DFT results

O vacancy with added H near the amorphous HfO<sub>2</sub>/amorphous Al<sub>2</sub>O<sub>3</sub> interface (z = 5.0 Å into amorphous Al<sub>2</sub>O<sub>3</sub>, with z = 0 at interface 1) was studied in HISS (remark: one site in one model; a metastable level in HSE06; the same calculation in HSE06 missed its lab check), where its trap energy E<sub>T</sub> − E<sub>V</sub> for the 0/-1 transition, with respect to the a-HfO<sub>2</sub> valence band equals 5.11 eV.